Calculated properties

the reaction O2* → 2 O* on Rh(211) precovered with 1.7 acac per nm², 1.78 nm² cell, acac: acetylacetonate | rev-vdW-DF2 | oxygen–oxygen distance in the transition structure (bond being broken): 1.69 angstrom | imaginary frequency of the transition state (magnitude, rigid slab): 403 cm⁻¹ | transition-state net Bader charge of the adsorbate: -0.86 e | ZPE difference between transition state and initial state: -0.03 eV